Computed values

At the SevenNet-0 (machine-learned potential) level, YLu3O6 (No. 146) shows a volume of 15 Å³/atom. At the PBEsol level, the (111) surface plane of L12 FeNi3 (No. 221) (4.0 Å film) shows a net moment of 1.2 μB/atom. At the optB88-vdW level, the (010) surface of Ga2AlAs3 (Imm2) (12.2 Å film) shows an electron affinity of 4.1 eV. At the PBE level, the (010) surface plane of Zr2GaBi (No. 38) (7.8 Å film) shows a work function of 3.9 eV.